First-principles data

Formula	Space group	Method	Cell volume per atom [Å³ per atom]
Mg2MnSnO6	No. 163	r2SCAN+U+rVV10	10.5